| crystal | system | theory | remark | bond dissociation energy at 0 K [eV] |
|---|---|---|---|---|
| reaction Co(SiCl3)(CO)2(g) → Co(CO)2(g) + SiCl3(g) | - | B2GP-PLYP-D3(BJ)//ωB97X-D3(BJ) | not checked against measurements; the double hybrid and the other functionals disagree; a ground state's spin is unsure; spin-contaminated | 1.33 |
| the gas-phase dissociation AlCl2(NH3) → AlCl2 + NH3 | - | PBE0-D3(BJ)//ωB97X-D3(BJ) | not checked against measurements | 1.19 |
| the gas-phase dissociation MoO2(NH2) → MoO2 + NH2 | - | B2GP-PLYP-D3(BJ)//ωB97X-D3(BJ) | not checked against measurements | 4.23 |
| the gas-phase dissociation Nb(NtBu)F → Nb(NtBu) + F | - | PBE0-D3(BJ)//ωB97X-D3(BJ) | not checked against measurements | 5.80 |
| gas-phase dissociation EtNH2 → NHEt + H | parent molecule: ethylamine | ωB97M-V//ωB97X-D3(BJ) | not checked against measurements | 4.18 |
| splitting of a free CoClBr molecule into neutral CoBr and Cl fragments | - | ωB97M-V//ωB97X-D3(BJ) | not checked against measurements | 4.09 |
| SiBr3 + SiBr3 dissociation channel of the isolated Si2Br6 molecule | parent molecule: hexabromodisilane | B2GP-PLYP-D3(BJ)//ωB97X-D3(BJ) | not checked against measurements | 3.16 |
| the gas-phase dissociation TeEtCl → TeEt + Cl | - | r²SCAN-D4//ωB97X-D3(BJ) | not checked against measurements | 2.68 |
| splitting of a free CClBrI2 molecule into neutral CClBrI and I fragments | - | PBE0-D3(BJ)//ωB97X-D3(BJ) | not checked against measurements | 1.52 |
| gas-phase dissociation HfMeCl2 → HfCl2 + CH3 | - | CCSD(T)//ωB97X-D3(BJ) | not checked against measurements; spin-contaminated | 3.03 |
| the gas-phase dissociation Et2S2 → CH3CH2SSCH2 + CH3 | parent molecule: diethyl disulfide | ωB97M-V//ωB97X-D3(BJ) | not checked against measurements | 3.57 |
| the gas-phase dissociation WOF4 → WF4 + O | - | B2GP-PLYP-D3(BJ)//ωB97X-D3(BJ) | not checked against measurements | 7.33 |
| splitting of a free RhO3 molecule into neutral RhO2 and O fragments | - | B2GP-PLYP-D3(BJ)//ωB97X-D3(BJ) | not checked against measurements; the double hybrid and the other functionals disagree | 1.71 |
| the gas-phase dissociation SiH3(OCH2CF3) → SiH2(OCH2CF3) + H | - | PBE0-D3(BJ)//ωB97X-D3(BJ) | not checked against measurements | 3.72 |
| the gas-phase dissociation InCl3(AsH3) → InCl3 + AsH3 | - | ωB97M-V//ωB97X-D3(BJ) | not checked against measurements | 0.57 |
| the gas-phase dissociation CF3CH2OH → CF2CH2OH + F | parent molecule: 2,2,2-trifluoroethanol | B2GP-PLYP-D3(BJ)//ωB97X-D3(BJ) | not checked against measurements | 5.32 |